Calculated properties

compound	case	theory	remark	shortest adsorbate–surface Co–Ir distance [Å]	shortest adsorbate–surface C–Ir distance [Å]	shortest adsorbate–surface O–Ir distance [Å]	shortest adsorbate–surface N–Ir distance [Å]	largest change in Co-N bond length on adsorption [Å]	largest change in Co-C bond length on adsorption [Å]
Co(CO)$_3$(NO) on p(2×2)-O/Ir(111), 0.25 ML O in fcc hollows	adsorbed without dissociation, 0.98/nm²	r²SCAN+rVV10	partly dissociated, with a bond stretched by over 18%; at best metastable, as a reacted form is lower in r2SCAN+rVV10	2.52	2.11	2.23	1.95	0.316	0.138